Calculated properties

r2SCAN predicts that F at the Rh(111)/TiN(111) coincidence interface with N-terminated TiN (A = 1.00 nm² per solute, coincidence lattice of 16:13 surface meshes, azimuthal rotation 13.9°, TiN strained by -0.4% and -0.4%) (remark: not checked against measurements; an idealized interface, with no sites tried inside the TiN; a lower, rearranged form isn't counted) has an E_seg,min (from a bulk Rh substitutional site, negative if bound) of -1.72 eV.
r2SCAN gives F at the coincidence-site interface formed by joining Rh(111) to Ti(0001) (lowest-energy interstice, 1 solute/1.00 nm², 16:13 surface cells, 13.9° twist, 1.6% and 1.6% strain in Ti) (remark: not checked against measurements; an idealized interface, with no sites tried inside the Ti; a lower structure may exist) a solute segregation energy, referenced to a substitutional site in bulk Rh (negative values favour segregation) of -4.48 eV.
r2SCAN predicts that Cu at the coincidence interface of Rh(111) with Ta-terminated WC-type TaN(0001) (substituting for Rh 3.3 Å from the interface plane, one solute atom per 1.00 nm², matched at 16:13 surface cells, rotated by 13.9°, TaN strained by 1.5% and 1.5%) (remark: not checked against measurements; an idealized interface, with no sites tried inside the TaN) has a solute segregation energy, referenced to a substitutional site in bulk Rh (negative values favour segregation) of -0.13 eV.
PBEsol gives Cl-doped Rh(111)/bcc Ta(110) coincidence interface (solute coverage 1 atom per 0.75 nm², 6:5 coincidence cell, 19.5° rotation, Ta strained -0.4% and -2.4%) (remark: not checked against measurements; an idealized interface, with no sites tried inside the Ta) an E_seg,min (from a bulk Rh substitutional site, negative if bound) of -0.90 eV.
r2SCAN gives Cl at the fcc Rh Σ5 (310)[001] symmetric tilt GB (area per solute atom of 0.91 nm²) (remark: this method missed its lab check) an E_seg,min (from a bulk Rh substitutional site, negative if bound) of -1.62 eV.
r2SCAN predicts that Mg at the Rh/α-Al2O3 coincidence phase boundary, (111) plane of Rh against the Al-terminated (0001) plane of α-Al2O3 (substitutional at the Rh site under greatest compression, 0.75 nm² per solute, 3:1 supercell matching, rotation 30°, in-plane strain in Al2O3 of -2.2% and -2.2%) (remark: not checked against measurements; an idealized interface, with no sites tried inside the Al2O3; the cell's two interfaces act on each other across the thin layer; a lower structure may exist; a lower, rearranged form isn't counted; the host has moments that may be an artifact) has a solute segregation energy, referenced to a substitutional site in bulk Rh (negative values favour segregation) of -0.42 eV.
r2SCAN gives Cl segregant at the coincidence interface between Rh(111) and β-Si3N4(0001) (solute on the most open Rh site, one per 1.56 nm², 25:3 cell match, 30° rotation, Si3N4 strain 2% and 2%) (remark: not checked against measurements; an idealized interface, with no sites tried inside the Si3N4) a solute segregation energy, referenced to a substitutional site in bulk Rh (negative values favour segregation) of -2.11 eV.
r2SCAN predicts that W at the coincidence interface of Rh(111) with O-terminated α-quartz SiO2(0001) (one solute atom per 0.81 nm², matched at 13:4 surface cells, rotated by 13.9°, SiO2 strained by -1.5% and -1.5%) (remark: not checked against measurements; an idealized interface, with no sites tried inside the SiO2) has an E_seg,min (from a bulk Rh substitutional site, negative if bound) of -1.13 eV.